Calculated properties

| formula | case | method | remark | Voronoi spin population of the atom [electrons] |
|---|---|---|---|---|
| silicon-I | Auᵢ, charge 0, spin 1/2, about Td symmetry, nucleus: Si with 4 Si at 2.35 to 2.36 Å, 4.55 Å from the atom with the most spin, mean of 12 alike | r2SCAN on HSE06 geometries | this charge is never the stable one; probably depends on the cell's size | 0.011 |